compound, symmetry, method, result
ReFe6Ge6, P6/mmm, PET-OMat-S (machine-learned potential), isotropic shear modulus μ (Hill approximation) 69.25 GPa; isotropic Young's modulus in the Voigt–Reuss–Hill (VRH) scheme 173.9 GPa; c11 223.6 GPa; c12 113.9 GPa; c13 39.06 GPa; c33 240.5 GPa
CuMnO2, P-1, PET-OMat-S (machine-learned potential), isotropic shear modulus μ (Hill approximation) 48.15 GPa; isotropic Young's modulus in the Voigt–Reuss–Hill (VRH) scheme 126.6 GPa; ν (Hill average) 0.315; polycrystalline longitudinal sound velocity 5.881 km/s; polycrystalline transverse sound velocity 3.056 km/s; θ_D from the mean sound velocity 443.3 K